First-principles data

crystal & symmetry & case & functional & speed of sound (longitudinal, polycrystalline) [km/s] & isotropic aggregate VS [km/s] & ΘD (elastic) [K] \\
\hline
RuSi & P213 & on the lattice of CoSi & PET-MAD-S 1.6 (machine-learned potential) & 8.393 & 4.302 & 655.4 \\
HgLiP & F-43m, #216 & - & PET-MAD-S 1.6+D3(BJ) (machine-learned potential) & 3.829 & 2.172 & 271.6 \\